First-principles data

rev-vdW-DF2 gives Cu(cod) adsorbed on Al/Cu-terminated θ-CuAl2(101) (cod: 1,5-cyclooctadiene) a shortest bond from adsorbate Cu to surface Al of 2.51 Å, a shortest bond from adsorbate Cu to surface Cu of 2.55 Å, a longest Cu-C bond length within the adsorbate of 2.35 Å and a longest C-C bond length within the adsorbate of 1.54 Å.